Calculations on the reaction Rh(Me-amd)(CO)2* → Rh(Me-amd)(CO)* + CO* on Rh(111) precovered with 6.4 CH3 per nm² (1.57 nm² cell, Me-amd: N,N'-dimethylacetamidinate) with r2SCAN+rVV10//rev-vdW-DF2 (remark: the same calculation in rev-vdW-DF2 missed its lab check on clean surfaces' barriers; the saddle has no imaginary mode on a rigid slab; the slab's lower magnetic state isn't used) yield an E$_{TS}$ − E$_{IS}$, with the adsorbed reactant as initial state of 0.18 eV and a transition-state destabilisation relative to the clean surface, both energies referenced to the gas (positive = less stable) of 1.16 eV.
Calculations on the reaction IrCp(CO)2* → Ir(CO)2* + (Cp)* on Ir(111) precovered with 5.0 O per nm² (slab area 1.61 × 10⁻¹⁴ cm² per cell) with RPBE//rev-vdW-DF2 (remark: an adsorbate's ring lies on the surface, and has nearly left its metal; DFT didn't follow the whole path) yield an E$_{TS}$ − E$_{IS}$, with the adsorbed reactant as initial state of 0.44 eV.